Simulation summary

| crystal | symmetry | functional | formation energy [eV per atom] |
|---|---|---|---|
| tetragonal Ti2Si3C5 | I-4m2, #119 | DFT-r2SCAN | -0.28 |